First-principles data

1. low-cristobalite SiO2 (101) facet terminated by single silanols at 4.9/nm², C atom (bonded to H, 2 C and La; one of 12 alike) of intact adsorbed La(iPrCp)3, areal coverage of 0.61 per square nanometer: r2SCAN on r2SCAN+rVV10 geometries (remark: less sure, as electrons probably drifted into a level that the hole pulls down) Bader charge on core-ionised C, counting the hole's positive charge -1.29 e, core-hole-induced increase in the adsorbate's Bader electron count (overestimates CT) 0.06
2. bare Ir(111) surface, C atom (in C9H15Pt; bonded to 3 H and Pt; C-Pt 2.05 Å) of the adsorbed product of the step Pt(MeCp)Me3 → C9H15Pt* + H* (Pt(MeCp)Me3 dissociates at a C-H bond of the ring's methyl), areal coverage of 0.98 per square nanometer: r2SCAN on r2SCAN+rVV10 geometries (remark: the product may have lower forms) net Bader charge of the carbon atom in the ground state -0.09 e